Calculated properties

We ran r2SCAN+rVV10 on rhombohedral titanium cobalt platinum germanide (Ti3CoPt2Ge3) (space group R32) (remark: doubtful: a missing or small moment may come from starting with too little spin, or none) and found that its mixing enthalpy with respect to P-6m2 TiPtGe and P-6m2 TiCoGe is -2.759 meV per atom.